With PBEsol, we obtain for Be2Hg2ZnS5 (I-4m2) (-3.6% uniaxial strain along [110]) (remark: doubtful) a ⟨ε<sub>∞</sub>⟩ of 7.486 and a directionally averaged long-wavelength refractive index of 2.736.
Calculations on ordered In<sub>0.4</sub>Al<sub>0.6</sub>P (I-4m2, no. 119) (at 2 GPa) with HSE06 yield a ΔV/V<sub>0</sub> of -2.302 %.
With rVV10, we obtain for Sb<sub>3</sub>InSe<sub>2</sub>S<sub>2</sub>Te<sub>2</sub> (Cm, no. 8) an orientationally averaged effective hole mass (harmonic average) of 0.157 m_0.
With SOGGA, we obtain for In3GaPSb3 (Pm) (+3% shear strain between [001] and [010]) an elastic strain energy of 2.077 meV per atom and a τ of 0.747 GPa.
Calculations on Ti<sub>3</sub>TaC (Pm-3m, no. 221) with N12 yield a lowest Γ-point phonon frequency excluding acoustic modes (imaginary reported as negative) of 135.0 cm⁻¹.
With PBE0-1/3, we obtain for SO<sub>3</sub> (P2<sub>1</sub>/c, no. 14) ((010)-plane biaxial strain: +3%, cell clamped out of plane) a computed energy gap of 9.25 eV.
With MACE-MPA-0 (machine-learned potential), we obtain for InGaNAs (R3m, no. 160) ((0001)-plane biaxial strain: -3%, cell clamped out of plane) an elastic strain energy of 18.19 meV per atom and an avg. in-plane stress (+ = tension) of -5.223 GPa.
With PBEsol+D3(BJ), we obtain for Cs4AuCuAs2 (C2/m) a computed energy gap of 0.66 eV.
Calculations on LaMnFeSi<sub>2</sub> (I-4m2, no. 119) with HSE06 yield a magnetic moment per atom of 1.38 Bohr magnetons per atom.
Calculations on ordered Ga<sub>0.25</sub>Al<sub>0.75</sub>N (R3m, no. 160) (at 12 GPa) with PBEsol yield a lowest Γ-point phonon frequency excluding acoustic modes (imaginary reported as negative) of 123.4 cm⁻¹, a Tr(κ<sub>L</sub>)/3 at room temperature of 157.4 W/mK, an in-plane (⊥ c) lattice thermal conductivity at room temperature of 199.2 W/mK and a κ<sub>l</sub>,avg (300 K, no isotope scattering) of 165.4 W/mK.
Calculations on V<sub>6</sub>CN<sub>2</sub> (P-31m, no. 162) with r²SCAN+SOC yield an average volume per atom of 10.5 Å3/atom.
With PBEsol, we obtain for Y2Mn4SnSi3 (Amm2) a bulk modulus of 127 GPa.
With PBEsol, we obtain for Zn<sub>5</sub>HgO<sub>6</sub> (C2/m, no. 12) (remark: without LO-TO splitting) an ω<sub>max</sub>(Γ) of 498 cm⁻¹.
With PBEsol, we obtain for AuSi2P3 (Imm2) (remark: without LO-TO splitting) an ω<sub>max</sub>(Γ) of 516 cm⁻¹.
Calculations on Sb<sub>2</sub>Te<sub>5</sub> (Fdd2, no. 43) with r2SCAN yield an enthalpy of formation of 0.01 eV/atom.
With vdW-DF3-opt1, we obtain for MgAg<sub>2</sub>GeSe<sub>4</sub> (I-4, no. 82) an average volume per atom of 25.2 Å3/atom.
Calculations on TiPdSi (F-43m, no. 216) with RPA@r²SCAN yield an enthalpy of formation of -0.64 eV/atom.
With r2SCAN, we obtain for BaRaSe<sub>2</sub> (Pmmn, no. 59) (superlattice period 2 + 2) an avg. distance from Ba to its 6 NNs of 3.347 angstrom.
Calculations on YPbO<sub>2</sub>Cl (I4mm, no. 107) with PBEsol yield an average volume per atom of 18.6 Å3/atom.
With PBEsol, we obtain for Al<sub>2</sub>NP (Pmn2<sub>1</sub>, no. 31) (remark: without LO-TO splitting) an ω<sub>max</sub>(Γ) of 621 cm⁻¹.
Calculations on Mg<sub>2</sub>NiAu (Fm-3m, no. 225) (using the Mg<sub>2</sub>NiCu cell parameters) with vdW-DF2 yield an electronic density of states near the Fermi level (within about 0.2 eV) of 0.409 states/eV per atom, an average Fermi velocity of 8.452 10⁵ m/s and a largest on-site spin moment of 0.000 μ_B.
With HSE06, we obtain for MgScCu<sub>2</sub> (Fm-3m, no. 225) (remark: without LO-TO splitting) an ω<sub>max</sub>(Γ) of 267 cm⁻¹.
With HISS, we obtain for TaCrSiC3 (P3m1) (on the lattice of TaMoSiC3) a magnetic moment per atom of 0.50 Bohr magnetons per atom.
Calculations on Ag2PbO2 (C2/c) (+2.4% biaxial strain in the (010) plane, other dimensions held) with DD-PBE0 yield a computed minimum vertical band gap of 2.768 eV.